First-principles data

formula  space group  system  functional  lateral strain ε_lat parallel to [0001] at 1% axial extension [%]  lateral strain ε_lat parallel to [0001] at 2.5% axial extension [%]  lateral strain ε_lat parallel to [0001] at 5% axial extension [%]  lateral strain ε_lat parallel to [0001] at 7.5% axial extension [%]  lateral strain ε_lat parallel to [0001] at 10% axial extension [%]  lateral strain ε_lat parallel to [0001] at 12.5% axial extension [%]
aluminium nitride (AlN)  P6_3mc  wurtzite, [2-1-10] tension at a fixed hydrostatic pressure of 4 GPa, other stress components relaxed, stress and strain relative to the hydrostatic state  r²SCAN  -0.2  -0.5  -1.2  -1.9  -2.7  -3.6